tetragonal scheelite bismuth vanadate, initial space group C2/c; MACE-MPA-0 (machine-learned potential); energy relative to the I41/a phase 0.000 meV atom⁻¹
TiNbO4 (I-4m2); SevenNet-0 (machine-learned potential); energy relative to the I41/a phase -72.09 meV atom⁻¹